First-principles data

When the Cr_{Ga} defect in hexagonal GaN (neutral, 3 unpaired electrons) is calculated with DFT-HSE06 (remark: from a small supercell, whose images affect the defect strongly), the separation between the chromium atom and each of its 3 nearest nitrogen atoms is 1.95 Å and the d(Cr–N) for the 4th nearest N atom is 2.00 Å.